Simulation summary

formula	space group	method	result
Sr2MnGaS5	P1	r2SCAN	electron occupation of the 3d subshell per manganese atom 5.3; occupied Mn 3d band centre relative to the VBM -2.99 eV; electron occupation of the 4s subshell per gallium atom 1.0; occupied Ga 4s band centre relative to the VBM -7.98 eV; electron occupation of the 4p subshell per gallium atom 1.7; electron occupation of the 3p subshell per sulfur atom 5.0
tetragonal intermetallic Mg3Au2Zn	P4/mmm	r2SCAN	electron occupation of the 5d subshell per gold atom 9.8; centroid of the occupied Au 5d PDOS (E_F = 0) -5.17 eV; electron occupation of the 3d subshell per zinc atom 10; centroid of the occupied Zn 3d PDOS (E_F = 0) -7.72 eV
monoclinic lanthanum gold germanide (La2AuGe3)	C2/m	r2SCAN	electron occupation of the 4s subshell per germanium atom 1.3; centroid of the occupied Ge 4s PDOS (E_F = 0) -9.07 eV; electron occupation of the 4p subshell per germanium atom 2.8; centroid of the occupied Ge 4p PDOS (E_F = 0) -3.23 eV
triclinic Yb2CoS2O14Te2	P-1	r2SCAN+U	electron occupation of the 2p subshell per oxygen atom 4.9; occupied O 2p band centre relative to the VBM -3.40 eV
rhombohedral lead mercury oxide (Pb3HgO3)	R-3	r2SCAN+rVV10	electron occupation of the 2p subshell per oxygen atom 4.9; occupied O 2p band centre relative to the VBM -2.30 eV
monoclinic strontium cobalt plutonium oxide (SrCoPuO5)	C2/c	r2SCAN+U	electron occupation of the 2p subshell per oxygen atom 4.8; occupied O 2p band centre relative to the VBM -2.85 eV
Ba2RhPt3In4	P-4m2	r2SCAN	electron occupation of the 5p subshell per barium atom 5.9; centroid of the occupied Ba 5p PDOS (E_F = 0) -13.51 eV; electron occupation of the 4d subshell per rhodium atom 8.6; centroid of the occupied Rh 4d PDOS (E_F = 0) -1.87 eV; electron occupation of the 5d subshell per platinum atom 9.2; centroid of the occupied Pt 5d PDOS (E_F = 0) -3.07 eV
hexagonal intermetallic Ti5Bi	P-62m	r2SCAN	electron occupation of the 3d subshell per titanium atom 3.0; centroid of the occupied Ti 3d PDOS (E_F = 0) -1.31 eV; electron occupation of the 6s subshell per bismuth atom 1.6; centroid of the occupied Bi 6s PDOS (E_F = 0) -12.31 eV; electron occupation of the 6p subshell per bismuth atom 3.7; centroid of the occupied Bi 6p PDOS (E_F = 0) -4.25 eV